| Formula | Case | Functional | Remark | Change in adsorption energy relative to the clean surface (positive = weaker binding) [eV] |
|---|---|---|---|---|
| Mo(N(CH3)2)4 adsorbed on Mo(110) precovered with 9.1 O per nm² | 1.75 nm² surface supercell | RPBE//rev-vdW-DF2 | the same calculation in rev-vdW-DF2 missed its lab check on clean surfaces; an adsorbed state may be short-lived | 0.83 |
| Ru(acac)3 on Ru(0001) precovered with 15.7 × 10¹⁴ Si atoms/cm² | 1.59 nm² cell, acac: acetylacetonate | r2SCAN+rVV10//rev-vdW-DF2 | the same calculation in rev-vdW-DF2 missed its lab check on clean surfaces; the search may have missed a lower arrangement of the layer; it binds differently on the clean surface | 2.72 |